WZn3Zr4 [P4/mmm], (110) surface, slab thickness = 4.7 Å | HSE | density of states within about 0.2 eV of the Fermi level: 0.718 states/eV per atom
Si2TaZr2 [P4/mbm], (100) surface, slab thickness = 6.8 Å | r²SCAN | density of states within about 0.2 eV of the Fermi level: 0.943 states/eV per atom
InMgPt [I4mm], (100) surface, slab thickness = 5.2 Å | r²SCAN | density of states within about 0.2 eV of the Fermi level: 0.373 states/eV per atom
hexagonal tantalum diboride | v2-sregTM | density of states within about 0.2 eV of the Fermi level: 0.340 states/eV per atom | mean Fermi velocity: 8.671 10⁵ m/s
Ga2La3Ni4 [C2/m], (010) surface, slab thickness = 4.2 Å | r²SCAN | density of states within about 0.2 eV of the Fermi level: 0.726 states/eV per atom
L10 FeNi [P4/mmm] | r²SCAN | density of states within about 0.2 eV of the Fermi level: 0.567 states/eV per atom | mean Fermi velocity: 5.399 10⁵ m/s | spin polarisation near the Fermi level: -53.98 % | largest spin moment on one atom: 2.856 μB [measured: Fe0.5Ni0.5 (alloy, Fm-3m): ordered moment = 2.6 μB (for Fe, neutron diffraction and magnetometry)]
Ru2Si4Zr3 [C2/m], (010) surface, slab thickness = 4.0 Å | HSE12 | density of states within about 0.2 eV of the Fermi level: 0.400 states/eV per atom
Al5LaY4 [P4/mmm], (110) surface, slab thickness = 10.2 Å | r²SCAN | density of states within about 0.2 eV of the Fermi level: 0.499 states/eV per atom